Computed values

According to ωB97M-V/SMD//B3LYP-D4, the aqueous cleavage of the Si-O bond of Si(CH3)(OH)2-OSiH3 (a cluster model of a low-k organosilicate) by HF2⁻ with NH4⁺ (3 further explicit waters, etchant at 1 mol/L, its parts already together, associative path) (remark: this method missed its lab check) has a Gibbs energy barrier at 25 °C (largest rise from the reactants or any minimum reached first) of 73.3 kJ/mol and a log10 of the Eyring rate per bond in s⁻¹ (25 °C, 1 mol/L of preassociated etchant) of 0.0. According to LC-ωPBE-D3(BJ)/SMD//B3LYP-D4, the aqueous cleavage of the Si-N bond of Si(OH)3-NH2 (a cluster model of silicon nitride) by acetic acid (associative pathway, 3 additional explicit waters, etchant concentration 1 mol/L) (remark: this method missed its lab check; ωB97M-V's Si-N barriers are far below those from measured etch rates) has a Gibbs energy barrier at 25 °C (largest rise from the reactants or any minimum reached first) of 33.4 kJ/mol and a log10 of the Eyring rate per bond in s⁻¹ (25 °C, 1 mol/L of etchant) of 6.9. According to ωB97M-V/SMD//B3LYP-D4, the aqueous cleavage of the In-O bond of [In(OH)3-OSi(OH)3]⁻ (a cluster model of a silicate of In) by H3PO4 (3 further explicit waters, etchant at 1 mol/L, a path on which the metal first binds the new group) (remark: this method missed its lab check; the metal has fewer neighbors than in many solids, so may react far more easily than its film; the metal may hold too few waters; ωB97M-V's barriers on metals are below measured ones; forms with a further bridge, which can be much lower, were left out) has a Gibbs energy barrier at 25 °C (largest rise from the reactants or any minimum reached first, even off the path) of 38.8 kJ/mol and a log10 of the Eyring rate per bond in s⁻¹ (25 °C, 1 mol/L of etchant) of 6.0. According to PBE0-D3(BJ)/SMD//B3LYP-D4, Si(OH)3-SiH3 + HF2⁻ + NH4⁺ (aqueous Si–Si cleavage, Si cluster model) (microsolvated by 3 additional H2O, c(preassociated etchant) = 1 mol/L, associative path) (remark: this method missed its lab check) has a Gibbs energy barrier at 25 °C (largest rise from the reactants or any minimum reached first) of 81.7 kJ/mol and a log10 of the Eyring rate per bond in s⁻¹ (25 °C, 1 mol/L of preassociated etchant) of -1.5. According to ωB97M-V/SMD//B3LYP-D4, the reaction of the OH⁻ ion with SiH(GeH3)F-H (a cluster model of SiGe) in water that breaks the Si-H bond (with 3 extra explicit water molecules and 1 M etchant, via an associative route other than the lowest route identified) (remark: this method missed its lab check; rough, as a constrained structure stands in for a saddle) has a Gibbs energy barrier at 25 °C (largest rise from the reactants or any minimum reached first) of 61.9 kJ/mol. According to ωB97M-V/C-PCM//B3LYP-D4, the H3PO4-induced splitting of the Si–N bond in a water-solvated silicon nitride cluster (Si(NH2)3-NHSi(NH2)3) (associative pathway, 3 additional explicit waters, etchant concentration 1 mol/L) (remark: this method missed its lab check; probably overstates the barrier, as another protonated group would leave first; ωB97M-V's Si-N barriers are far below those from measured etch rates) has a Gibbs energy barrier at 25 °C (largest rise from the reactants or any minimum reached first) of 46.8 kJ/mol and a log10 of the Eyring rate per bond in s⁻¹ (25 °C, 1 mol/L of etchant) of 4.6. According to r²SCAN-D4/SMD//B3LYP-D4, Ga–N bond scission in Ga(OH)2(H2O)-NH2, a molecular model of GaN, via acidic hydrolysis with H3O⁺ in water (explicit solvation by 3 extra waters, 1 molar etchant, hydrolytic mechanism) (remark: this method missed its lab check; the metal has fewer neighbors than in many solids, so may react far more easily than its film; the metal may hold too few waters; ωB97M-V's barriers on metals are below measured ones) has a Gibbs energy barrier at 25 °C (largest rise from the reactants or any minimum reached first) of 40.6 kJ/mol and a log10 of the Eyring rate per bond in s⁻¹ (25 °C, 1 mol/L of etchant) of 5.7. At the ωB97M-V/SMD//B3LYP-D4 level, Si–N bond cleavage in Si(OH)3-NH2 (a silicon nitride cluster model) by HF2⁻ with NH4⁺ in aqueous solution (microsolvated by 3 additional H2O, c(preassociated etchant) = 1 mol/L, associative path) (remark: this method missed its lab check; ωB97M-V's Si-N barriers are far below those from measured etch rates) shows a Gibbs energy barrier at 25 °C (largest rise from the reactants or any minimum reached first) of 20.4 kJ/mol and a log10 of the Eyring rate per bond in s⁻¹ (25 °C, 1 mol/L of preassociated etchant) of 9.2. According to LC-ωPBE-D3(BJ)/SMD//B3LYP-D4, the Si–C cleavage reaction Si(OSiH3)3–CH3 + 2 HF in water (cluster model of low-k OSG) (microsolvated by 3 additional H2O, c(preassociated etchant) = 1 mol/L, associative path) (remark: this method missed its lab check) has a Gibbs energy barrier at 25 °C (largest rise from the reactants or any minimum reached first) of 181.7 kJ/mol and a log10 of the Eyring rate per bond in s⁻¹ (25 °C, 1 mol/L of preassociated etchant) of -19.0. At the DLPNO-CCSD(T)/CBS//B3LYP-D4 plus ωB97M-V/SMD solvation level, the aqueous cleavage of the B-N bond of B(OH)2-NHB(NH2)2 (a cluster model of boron nitride) by F⁻ (associative pathway, 3 additional explicit waters, etchant concentration 1 mol/L) (remark: this method missed its lab check) shows a Gibbs energy barrier at 25 °C (largest rise from the reactants or any minimum reached first) of 80.4 kJ/mol and a log10 of the Eyring rate per bond in s⁻¹ (25 °C, 1 mol/L of etchant) of -1.3. At the PBE0-D3(BJ)/SMD//B3LYP-D4 level, the aqueous oxidation of the Si-C bond of Si(OSiH3)3-CH3 (a cluster model of a low-k organosilicate) by H2O2 with F⁻ (3 extra explicit H2O, preassociated etchant at 1 mol/L, multistep oxidation) (remark: this method missed its lab check) shows a Gibbs energy barrier at 25 °C (largest rise from the reactants or any minimum reached first) of 141.8 kJ/mol and a log10 of the Eyring rate per bond in s⁻¹ (25 °C, 1 mol/L of preassociated etchant) of -12.0. At the LC-ωPBE-D3(BJ)/SMD//B3LYP-D4 level, the aqueous cleavage of the Si-O bond of SiF-O at a corner of the cube Si8O12, whose other corners bear H (a cluster model of SiO2) by water (associative reaction in pure water with 3 more waters included explicitly, alternative to the lowest route found) (remark: this method missed its lab check) shows a Gibbs energy barrier at 25 °C (largest rise from the reactants or any minimum reached first) of 62.9 kJ/mol. At the r²SCAN-D4/SMD//B3LYP-D4 level, the reaction of the F⁻ anion with the silicon nitride model compound Si(OH)3-NH2 to break the Si–N bond under aqueous conditions (with 3 extra explicit water molecules and 1 M etchant, via an associative route other than the lowest route identified) (remark: this method missed its lab check; ωB97M-V's Si-N barriers are far below those from measured etch rates) shows a Gibbs energy barrier at 25 °C (largest rise from the reactants or any minimum reached first) of 50.8 kJ/mol. According to LC-ωPBE-D3(BJ)/SMD//B3LYP-D4, Si–Si bond breaking by HF attack on SiF3-SiH3 in water (cluster model for Si) (with 3 extra explicit water molecules and 1 M etchant, via an associative route other than the lowest route identified) (remark: this method missed its lab check) has a Gibbs energy barrier at 25 °C (largest rise from the reactants or any minimum reached first) of 121.9 kJ/mol. According to PBE0-D3(BJ)/SMD//B3LYP-D4, ethylenediamine-assisted hydrolysis of the Si–O bond in Si(OH)2F-OSi(OH)3 (SiO2 cluster model) in aqueous solution (associative pathway, 3 additional explicit waters, etchant concentration 1 mol/L) (remark: this method missed its lab check) has a Gibbs energy barrier at 25 °C (largest rise from the reactants or any minimum reached first) of 53.5 kJ/mol and a log10 of the Eyring rate per bond in s⁻¹ (25 °C, 1 mol/L of etchant) of 3.4. At the PBE0-D3(BJ)/SMD//B3LYP-D4 level, OH⁻-mediated Ge–Si bond scission in the SiGe model cluster Ge(OH)2F-SiH3 in water (with 3 extra explicit water molecules and 1 M etchant, via an associative route other than the lowest route identified) (remark: this method missed its lab check; ωB97M-V's barriers for Ge and SiGe are far above those from measured etch rates) shows a Gibbs energy barrier at 25 °C (largest rise from the reactants or any minimum reached first) of 107.9 kJ/mol. At the PBE0-D3(BJ)/SMD//B3LYP-D4 level, Si-O bond breaking by H2O2(aq), without O-O scission, in SiO2 modeled as a Si(OSiH3)3-OH cluster (associative pathway, 3 additional explicit waters, etchant concentration 1 mol/L) (remark: this method missed its lab check) shows a Gibbs energy barrier at 25 °C (largest rise from the reactants or any minimum reached first) of 84.0 kJ/mol and a log10 of the Eyring rate per bond in s⁻¹ (25 °C, 1 mol/L of etchant) of -1.9. According to DLPNO-CCSD(T)/CBS//B3LYP-D4 plus ωB97M-V/SMD solvation, the aqueous cleavage of the B-O bond of [B(OH)F2-OSiH3]⁻ (a cluster model of borosilicate glass) by water (3 further explicit waters, in pure water, an alternative to the lowest path found, dissociative path) (remark: this method missed its lab check; rough, as a constrained structure stands in for a saddle) has a Gibbs energy barrier at 25 °C (largest rise from the reactants or any minimum reached first) of 117.7 kJ/mol. At the PBE0-D3(BJ)/SMD//B3LYP-D4 level, OH⁻-mediated Si–N bond breaking in the Si(NH2)2(OH)-N(SiH3)2 cluster model of silicon nitride in water (associative pathway, 3 additional explicit waters, etchant concentration 1 mol/L) (remark: this method missed its lab check; ωB97M-V's Si-N barriers are far below those from measured etch rates) shows a Gibbs energy barrier at 25 °C (largest rise from the reactants or any minimum reached first) of 64.7 kJ/mol and a log10 of the Eyring rate per bond in s⁻¹ (25 °C, 1 mol/L of etchant) of 1.5. At the ωB97M-V/C-PCM//B3LYP-D4 level, the aqueous cleavage of the Si-Si bond of Si(SiH3)F2-SiH3 (a cluster model of silicon) by HF2⁻ (3 further explicit waters, etchant at 1 mol/L, an alternative to the lowest path found, associative path) (remark: this method missed its lab check; the vibrations don't confirm a saddle) shows a Gibbs energy barrier at 25 °C (largest rise from the reactants or any minimum reached first) of 65.4 kJ/mol. According to ωB97M-V/SMD//B3LYP-D4, the wet-etch step in which aqueous F⁻ breaks the Zr-O bond of the ZrO2 cluster model Zr(OH)2F-OZr(OH)3 (3 additional explicit waters, etchant concentration 1 mol/L, via initial coordination of the entering group to the metal) (remark: this method missed its lab check; the metal has fewer neighbors than in many solids, so may react far more easily than its film; the metal may hold too few waters; ωB97M-V's barriers on metals are below measured ones; forms with a further bridge, which can be much lower, were left out) has a Gibbs energy barrier at 25 °C (largest rise from the reactants or any minimum reached first) of 56.5 kJ/mol and a log10 of the Eyring rate per bond in s⁻¹ (25 °C, 1 mol/L of etchant) of 2.9. At the ωB97M-V/SMD//B3LYP-D4 level, the aqueous cleavage of the Si-O bond of SiF-O at a corner of the cage Si4O6, whose other corners bear H (a cluster model of SiO2) by acid hydrolysis with H3O⁺ (with 3 extra explicit water molecules and 1 M etchant, via an associative route other than the lowest route identified) (remark: this method missed its lab check; probably too high, as the hydronium must stay beside the bond) shows a Gibbs energy barrier at 25 °C (largest rise from the reactants or any minimum reached first) of 64.1 kJ/mol. At the ωB97M-V/C-PCM//B3LYP-D4 level, the aqueous oxidation of the In-As bond of InCl2(H2O)-AsH2 (a cluster model of InAs) by H2O2 (3 further explicit waters, etchant at 1 mol/L, multistep oxidation) (remark: this method missed its lab check; B3LYP-D4 and ωB97M-V disagree, so the saddle may be misplaced; probably too high, as this functional overestimates saddles with a long O-O bond; the metal has fewer neighbors than in many solids, so may react far more easily than its film; the metal may hold too few waters; ωB97M-V's barriers on metals are below measured ones) shows a Gibbs energy barrier at 25 °C (largest rise from the reactants or any minimum reached first) of 114.6 kJ/mol and a log10 of the Eyring rate per bond in s⁻¹ (25 °C, 1 mol/L of etchant) of -7.3. According to r²SCAN-D4/SMD//B3LYP-D4, the aqueous cleavage of the Si-C bond of Si(NH2)3-CH2SiH3 (a cluster model of SiCN) by F⁻ (3 further explicit waters, etchant at 1 mol/L, associative path) (remark: this method missed its lab check) has a Gibbs energy barrier at 25 °C (largest rise from the reactants or any minimum reached first) of 136.8 kJ/mol and a log10 of the Eyring rate per bond in s⁻¹ (25 °C, 1 mol/L of etchant) of -11.2. At the ωB97M-V/C-PCM//B3LYP-D4 level, Si–Si oxidation by HO2⁻(aq) in silicon modeled as the SiH(SiH3)2-SiH3 cluster (extra explicit H2O: 3, etchant: 1 mol/L, reaction type: multistep oxidation) (remark: this method missed its lab check) shows a Gibbs energy barrier at 25 °C (largest rise from the reactants or any minimum reached first) of 34.1 kJ/mol and a log10 of the Eyring rate per bond in s⁻¹ (25 °C, 1 mol/L of etchant) of 6.8. According to r²SCAN-D4/SMD//B3LYP-D4, the aqueous cleavage of the Si-Ge bond of Si(OSiH3)3-GeH3 (a cluster model of SiGe under its native oxide) by HF (associative pathway, 3 additional explicit waters, etchant concentration 1 mol/L) (remark: this method missed its lab check; ωB97M-V's barriers for Ge and SiGe are far above those from measured etch rates) has a Gibbs energy barrier at 25 °C (largest rise from the reactants or any minimum reached first) of 73.1 kJ/mol and a log10 of the Eyring rate per bond in s⁻¹ (25 °C, 1 mol/L of etchant) of 0.0. According to LC-ωPBE-D3(BJ)/SMD//B3LYP-D4, aqueous Si-Br scission on post-halogen-etch Si (SiH2(SiH3)-Br cluster) with F⁻ as the attacking species (associative pathway, 3 additional explicit waters, etchant concentration 1 mol/L) (remark: this method missed its lab check; rough, as its top isn't a saddle) has a Gibbs energy barrier at 25 °C (largest rise from the reactants or any minimum reached first) of 34.0 kJ/mol and a log10 of the Eyring rate per bond in s⁻¹ (25 °C, 1 mol/L of etchant) of 6.8. At the ωB97M-V/SMD//B3LYP-D4 level, Si–Si bond breaking by HF attack on Si(OH)3-SiH3 in water (cluster model for Si) (no further explicit waters, etchant at 1 mol/L, an alternative to the lowest path found, dissociative path) (remark: this method missed its lab check) shows a Gibbs energy barrier at 25 °C (largest rise from the reactants or any minimum reached first) of 177.3 kJ/mol. According to ωB97M-V/C-PCM//B3LYP-D4, the Ti-O bond-breaking step in the wet etch of Ti(OH)3-OSi(OH)3 (cluster model of Ti silicate) by aqueous H2O2 (O-O bond retained) (microsolvated by 3 additional H2O, etchant at 1 M, associative route (new group binds the metal first), not the lowest identified) (remark: this method missed its lab check; the metal has fewer neighbors than in many solids, so may react far more easily than its film; the metal may hold too few waters; ωB97M-V's barriers on metals are below measured ones; forms with a further bridge, which can be much lower, were left out) has a Gibbs energy barrier at 25 °C (largest rise from the reactants or any minimum reached first) of 60.3 kJ/mol. At the r²SCAN-D4/SMD//B3LYP-D4 level, Si–O bond scission in Si(OSiH3)2(OCH3)-OSiH3, a molecular model of SiO2, via acidic hydrolysis with H3O⁺ in water (associative pathway, 3 additional explicit waters, etchant concentration 1 mol/L) (remark: this method missed its lab check; probably too high, as the hydronium must stay beside the bond) shows a Gibbs energy barrier at 25 °C (largest rise from the reactants or any minimum reached first) of 85.9 kJ/mol and a log10 of the Eyring rate per bond in s⁻¹ (25 °C, 1 mol/L of etchant) of -2.3. According to PBE0-D3(BJ)/SMD//B3LYP-D4, Si-N bond breaking in silicon nitride (modeled by the cluster Si(NH2)3-N(SiH3)2) by an aqueous HF/HOAc etchant (microsolvated by 3 additional H2O, c(preassociated etchant) = 1 mol/L, associative path) (remark: this method missed its lab check; probably overstates the barrier, as another protonated group would leave first; another path, with a much lower barrier, may be taken instead; ωB97M-V's Si-N barriers are far below those from measured etch rates) has a Gibbs energy barrier at 25 °C (largest rise from the reactants or any minimum reached first, even off the path) of 84.6 kJ/mol and a log10 of the Eyring rate per bond in s⁻¹ (25 °C, 1 mol/L of preassociated etchant) of -2.0. At the DLPNO-CCSD(T)/CBS//B3LYP-D4 plus ωB97M-V/SMD solvation level, the aqueous cleavage of the Si-Si bond of Si(SiH3)F2-SiH3 (a cluster model of silicon) by HF (2 further explicit waters, etchant at 1 mol/L, associative path) (remark: this method missed its lab check) shows a Gibbs energy barrier at 25 °C (largest rise from the reactants or any minimum reached first) of 105.2 kJ/mol and a log10 of the Eyring rate per bond in s⁻¹ (25 °C, 1 mol/L of etchant) of -5.6.